Computed values

C₄H₈Cl₂O (#15) by hybrid DFT (HSE06) => computed E_gap 5.50 eV
Rb3Ce2ScSe6 (C2/m) by r2SCAN+rVV10 => E_form -1.95 eV atom⁻¹